Within DFT (PBE), AlInB<sub>2</sub>Sb<sub>4</sub> (P-4m2) (superlattice period 2 + 2) is found to have a formation energy per atom of 0.34 eV/atom. Within DFT (PBEsol), AlGaPAs (R3m) (superlattice period 1 + 1) is found to have a formation energy per atom of -0.41 eV/atom. VWSi<sub>2</sub>C<sub>4</sub> (P3m1) (superlattice period 2 + 2) was studied in vdW-DF-cx (remark: doubtful: it includes the strain energy of another functional's geometry), where its formation energy per atom equals 0.21 eV/atom. Mo2W2SeTe7 (Pm) (1 + 1 superlattice) was studied in DFT (PBE) (remark: doubtful: it includes the strain energy of another functional's geometry), where its formation energy per atom equals -0.22 eV/atom. Within PBE+D3(BJ), Rb<sub>2</sub>Li<sub>2</sub>SeS (P2<sub>1</sub>/m) (superlattice period 4 + 4) (remark: doubtful: it includes the strain energy of another functional's geometry) is found to have a formation energy per atom of -1.28 eV/atom. Within PW91, PdPtGeSi (P2<sub>1</sub>) (superlattice period 2 + 2) is found to have a formation energy per atom of -0.49 eV/atom. Within DFT (PBE), PdPtBiSn (P-6m2) (superlattice period 4 + 4) is found to have a formation energy per atom of -0.39 eV/atom. Within rVV10, LiAuB2C2 (P-3m1) is found to have a formation energy per atom of -0.04 eV/atom. NaLiTaNbO6 (R3) (1 + 1 superlattice) was studied in DFT (PBE), where its formation energy per atom equals -2.59 eV/atom. Within DFT (PBE), Cs2TlInCl6 (Fm-3m) (1 + 1 superlattice) is found to have a formation energy per atom of -1.54 eV/atom. Within DFT (PBE), TaNbC<sub>2</sub> (P-6m2) is found to have a formation energy per atom of -0.22 eV/atom. Within DFT (PBEsol), antiperovskite CdCNi3 (Pm-3m) is found to have a formation energy per atom of -0.04 eV/atom. Within DFT (r2SCAN), SrSeS (Cmmm) (superlattice period 1 + 1) is found to have a formation energy per atom of -1.49 eV/atom. SnMoNi6 (Pmm2) (1 + 1 superlattice) was studied in DFT (r2SCAN), where its formation energy per atom equals -0.06 eV/atom. TiMo2RuCN (Imm2) (1 + 1 superlattice) was studied in LAK (remark: doubtful: it includes the strain energy of another functional's geometry), where its formation energy per atom equals -0.29 eV/atom. Within AM05, Cs<sub>2</sub>AgAuO<sub>2</sub> (C2/m) (superlattice period 1 + 1) (remark: doubtful: it includes the strain energy of another functional's geometry) is found to have a formation energy per atom of -0.76 eV/atom. W<sub>2</sub>ReMoSe<sub>8</sub> (P-6m2) (superlattice period 2 + 2) was studied in DFT (PBE) (remark: doubtful: it includes the strain energy of another functional's geometry), where its formation energy per atom equals -0.42 eV/atom. WRe3 (P-6m2) was studied in DFT (LDA) (remark: doubtful: it includes the strain energy of another functional's geometry), where its formation energy per atom equals 0.15 eV/atom. TiReS2Te2 (P3m1) was studied in rev-vdW-DF2, where its formation energy per atom equals -0.53 eV/atom. Within DFT (LDA), Ge<sub>4</sub>S<sub>2</sub>TeSe (Pm) (superlattice period 1 + 1) (remark: doubtful: it includes the strain energy of another functional's geometry) is found to have a formation energy per atom of -0.33 eV/atom. V6NiSi (Pm-3) (1 + 1 superlattice) was studied in rSCAN (remark: doubtful: it includes the strain energy of another functional's geometry), where its formation energy per atom equals -0.30 eV/atom. CoIrNi<sub>2</sub>Cu<sub>4</sub> (Pc) (superlattice period 2 + 2) was studied in PET-OMat-S (machine-learned potential), where its formation energy per atom equals 0.05 eV/atom. TiSiGe<sub>2</sub> (P-4m2) (superlattice period 1 + 1) was studied in DFT (LDA) (remark: doubtful: it includes the strain energy of another functional's geometry), where its formation energy per atom equals 0.40 eV/atom. An ultrathin sheet of HgGeSe<sub>2</sub> was studied in rev-vdW-DF2, where its formation energy per atom equals 0.05 eV/atom.